Calculated properties

ordered Sn0.5Si0.5O2 (space group Cmmm) (-3% equibiaxial strain in (001), other strain components zero) was studied in DFT (LDA), where its strain-induced change in total energy equals 34.26 meV/atom and its average in-plane stress (tensile positive) equals -20.38 GPa.
Within DFT-PBEsol, Ru5Ir (space group P-6m2) (uniaxially strained by +2.4% along [1-100]) is found to have a strain-induced change in total energy of 11.80 meV/atom and a uniaxial stress σ (positive in tension) of 12.10 GPa.
Ga6AlN3As4 (space group R3m) (+2% biaxial strain in the (0001) plane) was studied in r²SCAN+D3(BJ), where its strain-induced change in total energy equals 8.423 meV/atom and its average in-plane stress (tensile positive) equals 3.720 GPa.
Within MACE-MPA-0 (machine-learned potential), α-LiAlO2 (space group R-3m) (+1.5% biaxial strain in the (0001) plane) is found to have a strain-induced change in total energy of 5.781 meV/atom and an average in-plane stress (tensile positive) of 7.183 GPa.